Computed values

an isolated pair of neutral Fe and Ge atoms, lowest electronic state found, spin-unrestricted
functional: scalar-relativistic r²SCAN
expectation value of S² (2 Å apart): 3.02

gas-phase dissociation ZrCl3(NEt2) → ZrCl2(NEt2) + Cl
functional: ωB97M-V//ωB97X-D3(BJ)
remark: not checked against measurements
bond dissociation energy at 0 K: 5.03 eV

amorphous gallium-zinc oxide (1:2 Ga:Zn), O atom (of a hydroxyl; neighbours Zn at 2.02 Å (which has 4 O), Zn at 2.05 Å (5 O); H at 0.971 Å; 0.97 Å from the defect) at an O vacancy holding two H (charge +2; as one H on metal and a hydroxyl; the missing O was bonded to 1 Ga and 3 Zn; nearest metals Ga at 1.9 Å, Zn at 1.9 Å, Zn at 2.1 Å, Zn at 2.8 Å and Zn at 3.3 Å)
functional: DFT (r2SCAN)
remark: not checked against measurements; a learned potential made the glass; without the cell's charged background, about 0.2 eV higher per unit of positive charge; with the core hole its sign may differ
initial-state O 1s binding-energy shift (relative to its element's mean in the defect-free film): 0.28 eV
initial-state O 1s binding-energy shift (relative to the same atom without the defect): 0.63 eV

amorphous multicomponent oxide with In, Ga and Zn cations in a mole ratio of 3:2:1, O atom (bonded to 1 In and 2 Ga at 1.85 to 2.12 Å), defect-free, quenched sample 2
functional: DFT (r2SCAN)
remark: such values missed their lab check; a learned potential made the glass
quadrupole coupling C_Q of ¹⁷O: 4.70 MHz
field-gradient asymmetry η: 0.77